DFT results

| crystal | system | functional | remark | log10 of the rate in s⁻¹ at which a free site reacts over the barrier with the gas at 1 Torr, 25 °C | log10 of the rate in s⁻¹ at which a free site reacts over the barrier with the gas at 1 Torr, 250 °C | log10 of the rate in s⁻¹ at which a free site reacts over the barrier with the gas at 1 Torr, 600 °C | log10 of the surface reaction rate constant in s⁻¹ at 25 °C, from the adsorbed state | log10 of the surface reaction rate constant in s⁻¹ at 250 °C, from the adsorbed state |
|---|---|---|---|---|---|---|---|---|
| Si(111), with one H on each top Si atom | etch step (*Si)3SiH + Br2(g) → (*Si)2SiHBr + *SiBr (Br2 breaking the Si-Si back bond), 1.15 nm² cell | transition-state theory on HSE06-D3(BJ)//r2SCAN+rVV10 with a ωB97M-V cluster correction | r2SCAN+rVV10 missed its lab check on barriers; a lower path may exist | -16.0 | -8.2 | -3.9 | -8.1 | 0.7 |